First-principles data

1. interstitial B at the (112)[1-10] symmetric tilt grain boundary in θ-CuAl2, one solute atom per 0.83 nm²: RPBE (remark: not checked against measurements) E_seg at the most stable site, relative to a bulk CuAl2 interstitial site (negative = bound) 0.04 eV